DFT results

When CH₃CH(ads) on Co(0001) is calculated with rev-vdW-DF2 (remark: this method missed its lab check), the formation energy relative to CH₄(g) and H₂(g) is 1.37 eV.
We ran optB88-vdW//rev-vdW-DF2 on the cyclic fragment cyclo[C(CH)CCCHCH] on the Si-terminated IrSi(011) slab (cell axes b < a < c) (remark: the same calculation in rev-vdW-DF2 missed its lab check) and found that its formation energy relative to CH₄(g) and H₂(g) is 7.36 eV.
When O interstitial in amorphous InGaZnO₄ (at a site where it rests at charge 0 as a peroxide ion, with O bonded to Ga at 1.91 Å, Ga at 2.08 Å, and O bonded to Zn at 2.00 Å, In at 2.17 Å, Fermi level at the conduction band minimum, against ½O2) is calculated with HISS (remark: a learned potential made the glass; not checked against measurements, and a related check on crystals missed; one site in one model), the energy required to form the defect in charge state 0 is 1.12 eV.
We ran rev-vdW-DF2 on W(CH₃)₃(CH)(ads) on W(110) (remark: this method missed its lab check) and found that its formation energy, ΔE_form, using solid W, CH₄ gas and H₂ gas as references is 1.73 eV.
We ran r2SCAN+rVV10//rev-vdW-DF2 on CCHCHC(C)O(ads) on Ir(211) (remark: the same calculation in rev-vdW-DF2 missed its lab check) and found that its E_f [CH₄(g)/H₂O(g)/H₂(g) reference] is 5.50 eV.
We ran rev-vdW-DF2 on CH₃CH₂CH₂CH₂(ads) on Rh(111) (remark: this method missed its lab check) and found that its formation energy relative to CH₄(g) and H₂(g) is 1.97 eV.
When CH2C(C)O adsorbed on Ru(10-11) is calculated with rev-vdW-DF2 (remark: this method missed its lab check), the E_f [CH₄(g)/H₂O(g)/H₂(g) reference] is 2.50 eV.
When SiBr adsorbed on Si-terminated TaSi2(10-12) is calculated with rev-vdW-DF2 (remark: this method missed its lab check), the E_f [SiH₄(g)/HBr(g)/H₂(g) reference] is -1.65 eV.
When CH3CH adsorbed on Mo/N-terminated β-Mo2N(001) is calculated with r2SCAN+rVV10//rev-vdW-DF2 (remark: the same calculation in rev-vdW-DF2 missed its lab check), the formation energy relative to CH₄(g) and H₂(g) is 1.20 eV.
When F-doped amorphous In-Zn-O (one F_O, In:Zn = 1:2) (EF at CBM, vs. ½F₂ and ½O₂, original O-site coordination: 1 Zn (1.88 Å) + 2 In (2.03, 2.05 Å)) is calculated with HSE06 (relaxed in HSE06) (remark: a learned potential made the glass; not checked against measurements; one site in one model), the energy required to form the defect in charge state +1 is -0.83 eV and the energy required to form the defect in charge state -1 is 0.00 eV.
We ran HSE06 (relaxed in HSE06) on Cl on O's site in amorphous Ga-Zn oxide (Ga:Zn = 1:1) (at an O site originally bonded to Ga at 1.83 Å, Ga at 1.84 Å, Zn at 1.98 Å, Fermi level at the conduction band minimum, against ½Cl2 and ½O2) (remark: a learned potential made the glass; not checked against measurements; one site in one model) and found that its energy required to form the defect in charge state +1 is 3.03 eV.
We ran RPBE//rev-vdW-DF2 on SiHCl₂ on Si-precovered (8.8 nm⁻²), Si-terminated C54-TiSi₂(111) (periodic surface cell of 1.36 square nanometres) (remark: the same calculation in rev-vdW-DF2 missed its lab check on clean surfaces) and found that its E_f [HCl(g)/SiH₄(g)/H₂(g) reference] is -1.56 eV and its weakening of adsorption relative to the clean surface (positive if weaker) is -0.17 eV.
When SiH₃SiH₂ on Mo(110) with 6.2 preadsorbed Br atoms per nm² (periodic surface cell of 1.12 square nanometres) is calculated with RPBE//rev-vdW-DF2 (remark: the same calculation in rev-vdW-DF2 missed its lab check on clean surfaces; an adsorbed state may be short-lived), the formation energy relative to SiH₄(g) and H₂(g) is 0.13 eV and the weakening of adsorption relative to the clean surface (positive if weaker) is 1.73 eV.
We ran HSE06 on interstitial O in amorphous In-Ga oxide (In:Ga = 2:1) (at a site where it rests at charge 0 as a peroxide ion, with O bonded to Ga at 1.98 Å, In at 2.30 Å, In at 2.32 Å, and O bonded to Ga at 2.13 Å, In at 2.13 Å, Fermi level at the conduction band minimum, against ½O2) (remark: a learned potential made the glass; not checked against measurements, and a related check on crystals missed; one site in one model) and found that its energy required to form the defect in charge state 0 is 1.20 eV and its energy required to form the defect in charge state -2 is -0.56 eV.
When CH3N(CH)CH2 adsorbed on Al/Ir-terminated IrAl(110) is calculated with optB88-vdW//rev-vdW-DF2 (remark: the same calculation in rev-vdW-DF2 missed its lab check), the E_f [CH₄(g)/NH₃(g)/H₂(g) reference] is 2.42 eV.
When CHCHC adsorbed on Al/Sc-terminated Al3Sc(111) is calculated with RPBE//rev-vdW-DF2 (remark: the same calculation in rev-vdW-DF2 missed its lab check), the formation energy relative to CH₄(g) and H₂(g) is 4.57 eV.
We ran rev-vdW-DF2 on Ta(CH3) adsorbed on N-terminated ε-TaN(10-11) (remark: this method missed its lab check) and found that its formation energy, ΔE_form, using solid Ta, CH₄ gas and H₂ gas as references is 0.87 eV.
When interstitial F in a non-crystalline In-Ga-Zn mixed oxide (In:Ga:Zn = 1:2:1 by moles of metal) (at a site where it rests at charge -1 as a fluoride ion, with F bonded to Ga at 2.16 Å, Zn at 2.17 Å, In at 2.31 Å, Fermi level at the conduction band minimum, against ½F2) is calculated with HISS (remark: a learned potential made the glass; not checked against measurements; one site in one model; includes a lasting rearrangement of the glass), the energy required to form the defect in charge state -1 is -3.68 eV.
We ran optB88-vdW//rev-vdW-DF2 on CH₃C(CH)NC(ads) on CoSi(100) with Co/Si termination (remark: the same calculation in rev-vdW-DF2 missed its lab check) and found that its E_f [CH₄(g)/NH₃(g)/H₂(g) reference] is 4.62 eV.
We ran HISS on N on O's site in amorphous In-Ga oxide (In:Ga = 1:2) (at an O site originally bonded to Ga at 1.94 Å, Ga at 1.97 Å, In at 2.19 Å, Fermi level at the conduction band minimum, against ½N2 and ½O2) (remark: a learned potential made the glass; not checked against measurements, and a related check on crystals missed; a single hole may be bound too weakly; one site in one model) and found that its energy required to form the defect in charge state 0 is 4.78 eV.
We ran rev-vdW-DF2 on CH2CHC adsorbed on Mo/Si-terminated tetragonal MoSi2(110) (remark: this method missed its lab check) and found that its formation energy relative to CH₄(g) and H₂(g) is 2.39 eV.
We ran optB88-vdW//rev-vdW-DF2 on cyclo[CCCHCHCH] on Al-terminated θ-CuAl₂(001) (remark: the same calculation in rev-vdW-DF2 missed its lab check; the surface itself rearranges) and found that its formation energy relative to CH₄(g) and H₂(g) is 5.34 eV.
We ran HISS on amorphous In-Ga-O (In:Ga = 1:5) containing one interstitial O₂ molecule (EF = E_CBM, with respect to O₂(g), site bordering a void, geometry at charge 0: spin-triplet O₂, both O atoms without metal bonds) (remark: a learned potential made the glass; not checked against measurements, and a related check on crystals missed; without dispersion; one site in one model) and found that its energy required to form the defect in charge state 0 is 1.10 eV, its energy required to form the defect in charge state -1 is -0.27 eV and its energy required to form the defect in charge state -2 is -1.24 eV.
When a Mo vacancy near the interface of h-BN on monolayer MoS2 (3.1 Å into the monolayer MoS2 from interface 2, at a site bonded to 6 S, Fermi level at the VBM of monolayer MoS2, against bcc Mo) is calculated with HISS (remark: one site in one model; the carrier is trapped on other atoms nearby; not converged with the cell's size; a hybrid's energy for a metal is a doubtful reference; not checked against measurements), the formation energy of the +1 charge state is 7.80 eV and the formation energy of the -3 charge state is 13.07 eV.
We ran rev-vdW-DF2 on cyclo[CH2CH2CH2CH2CH] adsorbed on Si-terminated PtSi(011) (axes b < a < c) (remark: this method missed its lab check) and found that its formation energy relative to CH₄(g) and H₂(g) is 2.58 eV.
When a near-interfacial silicon vacancy in a SiO₂/Si₀.₇₅Ge₀.₂₅ heterostructure ((001) orientation, Si₀.₇₅Ge₀.₂₅ strained in plane to match silicon) (3.3 Å into the Si0.75Ge0.25 from interface 2, at a site bonded to 1 Ge + 3 Si, Fermi level at the VBM of Si0.75Ge0.25, against Si) is calculated with r²SCAN (remark: one site in one model; a nearby site is lower; a lower state of another sort isn't counted; not converged with the cell's size; not checked against measurements), the formation energy of the +1 charge state is 3.37 eV.
When CH2NCH2 adsorbed on Si-terminated NiSi2(111) is calculated with optB88-vdW//rev-vdW-DF2 (remark: the same calculation in rev-vdW-DF2 missed its lab check), the E_f [CH₄(g)/NH₃(g)/H₂(g) reference] is 2.16 eV.
We ran r²SCAN on hydrogen at an interstitial site near the junction of orthorhombic-phase Hf₀.₅Zr₀.₅O₂(100) and amorphous SiO₂ (4.1 Å into the orthorhombic Hf0.5Zr0.5O2 from interface 2, bonded to 1 O at charge +1, bonded to 1 Hf + 2 Zr at charge -1, Fermi level at the VBM of orthorhombic Hf0.5Zr0.5O2, against H2 molecules) (remark: one site in one model; the H stays a proton, with its electrons on the stack's own atoms; not checked against measurements) and found that its formation energy of the 0 charge state is 2.53 eV.
We ran HISS on self-trapped holes (a peroxide at charge +2) in amorphous In-Ga-Zn oxide (In:Ga:Zn = 1:4:1) (on atoms within a few Å of an O site at the top of the valence band, originally bonded to Ga at 1.82 Å, Ga at 1.91 Å, In at 2.10 Å, Fermi level at the conduction band minimum, against the perfect film) (remark: a learned potential made the glass; not checked against measurements, and a related check on crystals missed; a single hole may be bound too weakly; one site in one model) and found that its energy required to form the defect in charge state +1 is 3.05 eV.
When CH₂C(CH)C(CH₂)CH₂ adspecies on the Al termination of RuAl(100) is calculated with r2SCAN+rVV10//rev-vdW-DF2 (remark: the same calculation in rev-vdW-DF2 missed its lab check), the formation energy relative to CH₄(g) and H₂(g) is 6.90 eV.
We ran RPBE//rev-vdW-DF2 on Ti(C2H4)CpCl2 adsorbed on Al-terminated γ-TiAl(110) (remark: the same calculation in rev-vdW-DF2 missed its lab check) and found that its ΔEf [Ti(s), CH₄(g), HCl(g), H₂(g) reference] is 5.94 eV.
When amorphous In-Zn-O (In:Zn = 1:5) containing one interstitial N₂ molecule (at a site beside a void where it rests at charge 0 as an N2 molecule, with N bonded to Zn at 2.33 Å, Zn at 2.47 Å, and N bonded to Zn at 2.40 Å, Zn at 2.45 Å, Fermi level at the conduction band minimum, against N2 gas) is calculated with DD-PBE0 (remark: a learned potential made the glass; not checked against measurements; without dispersion; one site in one model), the energy required to form the defect in charge state 0 is 2.57 eV.